Calculated properties

Within r2SCAN, ScTiNiSi2 in Pmmn is found to have a mean formation energy of a set of vacancies of 2.16 eV.
Within r2SCAN, La2MgGe2 in P4/mbm is found to have a mean formation energy of a set of vacancies of 1.97 eV.
ordered ThGe0.125Si0.875 in Cm was studied in r2SCAN, where its mean formation energy of a set of vacancies equals 2.01 eV.
Within r2SCAN, Ti2TcFe in P4/mmm is found to have a mean formation energy of a set of vacancies of 2.40 eV.
Within r2SCAN, ordered Hf0.4Zr0.6Ge in Pnma is found to have a mean formation energy of a set of vacancies of 1.83 eV.
Within r2SCAN, Ni3P-type Ta3Ge is found to have a mean formation energy of a set of vacancies of 2.23 eV.
MgRuSi in P4/nmm was studied in r2SCAN, where its mean formation energy of a set of vacancies equals 2.23 eV.
Within r2SCAN, CsSr3Zn3Si20 in P42/mmc is found to have a mean formation energy of a set of vacancies of 1.69 eV.
Within r2SCAN, Nb2Mo2Al in R-3m is found to have a mean formation energy of a set of vacancies of 2.39 eV.
Within r2SCAN, Sc3W2Si4 in Pnma is found to have a mean formation energy of a set of vacancies of 1.74 eV.
Ti5Ta2Re3Ni2Cu6 in P4/mmm was studied in r2SCAN, where its mean formation energy of a set of vacancies equals 2.04 eV.
Zr2NbCo4Ge2Si2 in Immm was studied in r2SCAN, where its mean formation energy of a set of vacancies equals 2.11 eV.
HfNi4Zn in F-43m was studied in r2SCAN, where its mean formation energy of a set of vacancies equals 1.64 eV.
Within r2SCAN, CaF2-type cobalt disilicide is found to have a mean formation energy of a set of vacancies of 1.84 eV.
Within r2SCAN+rVV10, La4Zn3Sb8 in I-42m is found to have a mean formation energy of a set of vacancies of 0.76 eV.
Sc2WAl3 in Cmcm was studied in r2SCAN, where its mean formation energy of a set of vacancies equals 2.46 eV.